Simulation summary

[GGA-PBEsol] NiAs-type ScTe (P63/mmc), B substituting for Te, 5.56% B: density of states within about 0.4 eV of the Fermi energy = 0.726 states/eV per atom
[GGA-PBEsol] Mg₂La₃In (C2/m, monoclinic), Hg_In, 1 in every 4 substituted: density of states within about 0.4 eV of the Fermi energy = 0.972 states/eV per atom
[r²SCAN] Mn₅Al₈ (R3m, rhombohedral) (remark: doubtful): density of states within about 0.4 eV of the Fermi energy = 0.531 states/eV per atom, spin polarisation of the electronic states near the Fermi level = -22.55 %, largest on-site spin moment = 2.503 μ_B
[GGA-PBEsol] Au₅GaSn₄ (P1, triclinic), In_Sn (site 2 of 4), 1 in every 12 substituted: density of states within about 0.4 eV of the Fermi energy = 0.376 states/eV per atom
[r²SCAN] NiPt3Si4Ge4 (P4/mmm): density of states within about 0.4 eV of the Fermi energy = 0.321 states/eV per atom, mixing enthalpy with respect to P4/mmm NiSiGe and P4/mmm PtSiGe = 12.15 meV atom⁻¹
[r²SCAN] Zr₂Ti₂VN₅ (R-3m, rhombohedral), Sn_Zr, 1 in every 8 substituted (remark: doubtful: the cells may differ in a second way, such as a distortion that only some of them made, so their differences needn't come from the stated change): density of states within about 0.4 eV of the Fermi energy = 0.431 states/eV per atom
[GGA-PBEsol] Fe2Co3Ni4 (C2/m), Pd substituting for Ni (next to 5 Co, 2 Fe and 5 Ni), 1 in 16: density of states within about 0.4 eV of the Fermi energy = 1.085 states/eV per atom, spin polarisation of the electronic states near the Fermi level = -52.87 %, net magnetic moment of the simulation cell (spin only) = 49.82 μ_B, largest on-site spin moment = 2.668 μ_B
[r2SCAN+SOC] L12-ordered Au₃Cu, Ta_Cu, 1 in every 8 substituted: density of states within about 0.4 eV of the Fermi energy = 0.415 states/eV per atom
[OFR2] ordered Mg₀.₅Zn₀.₅Zr₂ (P4/mmm, tetragonal), Sc_Zr (next to 4 Mg and 8 Zr), 1 in every 16 substituted: density of states within about 0.4 eV of the Fermi energy = 0.892 states/eV per atom
[GGA-PBEsol] Sr₂MgPt₄Ga₃ (P-4m2, tetragonal): density of states within about 0.4 eV of the Fermi energy = 0.435 states/eV per atom
[LDA] AgIn2Ga9 (P4/mmm): density of states within about 0.4 eV of the Fermi energy = 0.387 states/eV per atom
[SOGGA] L12 CoPt₃, Zn_Co, 1 in every 8 substituted: density of states within about 0.4 eV of the Fermi energy = 1.295 states/eV per atom, spin polarisation of the electronic states near the Fermi level = -42.31 %, largest on-site spin moment = 2.000 μ_B
[GGA-PBEsol] VPd3 (Pm-3m), Rh substituting for V, 1 in 8: density of states within about 0.4 eV of the Fermi energy = 1.106 states/eV per atom, spin polarisation of the electronic states near the Fermi level = 42.59 %, largest on-site spin moment = 1.313 μ_B
[LDA] TaWSi (Pnma, orthorhombic): density of states within about 0.4 eV of the Fermi energy = 0.601 states/eV per atom
[WC] La₃Ga (P6₃/mmc, hexagonal), Si_Ga, 1 in every 6 substituted: density of states within about 0.4 eV of the Fermi energy = 1.085 states/eV per atom
[GGA-PBEsol] ordered Ta₂.₅Nb₁.₅Si₃ (Amm2, orthorhombic): density of states within about 0.4 eV of the Fermi energy = 0.523 states/eV per atom, mixing enthalpy with respect to I4/mmm Nb₄Si₃ and I4/mmm Ta₄Si₃ = -0.132 meV atom⁻¹
[r²SCAN] Y₃TaPt₁₂ (P4/mmm, tetragonal), V_Y (q = 0) (site 2 of 2), supercell size: 32 atoms: density of states within about 0.4 eV of the Fermi energy = 0.593 states/eV per atom
[vdW-DF2] Sc₃AlO (Pm-3m, cubic), Bᵢ (q = 0), supercell size: 40 atoms: density of states within about 0.4 eV of the Fermi energy = 0.636 states/eV per atom
[GGA-PBEsol] Rb₄PtAs₂ (R-3m, rhombohedral), P_As, 1 in every 8 substituted: density of states within about 0.4 eV of the Fermi energy = 0.681 states/eV per atom
[r²SCAN] Ti3FeAl3Si2 (P31m), neutral Fe-on-Ti antisite, 27-atom cell (remark: doubtful: the cells may be in different spin or electronic states, so their differences needn't come from the stated change): density of states within about 0.4 eV of the Fermi energy = 0.572 states/eV per atom
[MS0] Hf₃VAl₂C₂ (P3m1, trigonal): density of states within about 0.4 eV of the Fermi energy = 0.415 states/eV per atom
[GGA-PBEsol] Hf2TiVO8 (Pmmm), neutral Hf vacancy (site 2 of 2), 36-atom cell: density of states within about 0.4 eV of the Fermi energy = 0.078 states/eV per atom, spin polarisation of the electronic states near the Fermi level = -36.87 %, net magnetic moment of the simulation cell (spin only) = 1 μ_B, largest on-site spin moment = 0.445 μ_B
[rev-vdW-DF2] Hf₆RhSn₂ (P-62m, hexagonal), Nb_Hf (13-fold site), 1 in every 18 substituted: density of states within about 0.4 eV of the Fermi energy = 0.814 states/eV per atom
[r²SCAN] Ba2Pt5Au5 (Pmmm), Ca substituting for Ba (next to 6 Au and 12 Pt), 1 in 4: density of states within about 0.4 eV of the Fermi energy = 0.439 states/eV per atom
[r²SCAN] Ti₆VRh₅ (C2/m, monoclinic), Ni_Rh (next to 4 Rh, 8 Ti and 2 V), 1 in every 15 substituted: density of states within about 0.4 eV of the Fermi energy = 0.842 states/eV per atom
[r2SCAN+rVV10] ordered Hf₀.₂Ti₀.₈Zn (P4/mmm, tetragonal): density of states within about 0.4 eV of the Fermi energy = 0.588 states/eV per atom
[LDA] Ru₂B₃ (P6₃/mmc, hexagonal), Y_Ru, 25% Y-doped: density of states within about 0.4 eV of the Fermi energy = 0.281 states/eV per atom
[HSE] Ti2Ga (Cmcm), Hf substituting for Ti (next to 6 Ga and 6 Ti), 6.25% Hf: density of states within about 0.4 eV of the Fermi energy = 0.563 states/eV per atom
[optB88-vdW] NbRuPt2 (P4/mmm), Ir substituting for Ru, 1 in 8: density of states within about 0.4 eV of the Fermi energy = 0.590 states/eV per atom
[r2SCAN+SOC] SrAg₄ (I4/mmm, tetragonal), V_Ag (q = 0) (5-fold site), supercell size: 25 atoms: density of states within about 0.4 eV of the Fermi energy = 0.334 states/eV per atom
[r²SCAN] LaPt₄Al₃ (R-3m, rhombohedral), Sn_Al (8-fold site), 1 in every 21 substituted: density of states within about 0.4 eV of the Fermi energy = 0.272 states/eV per atom
[GGA-PBEsol] Sc₅PdGa₄ (P4/mmm, tetragonal), Sc_Pd (q = 0), supercell size: 40 atoms: density of states within about 0.4 eV of the Fermi energy = 0.674 states/eV per atom